DFT results

crystal; symmetry; theory; heat of formation [eV per atom]
Pd2 Pt4 Si1 Y2; #12; r2SCAN meta-GGA; -1.12
PdNiIn2; Fm-3m; r2SCAN meta-GGA; -0.31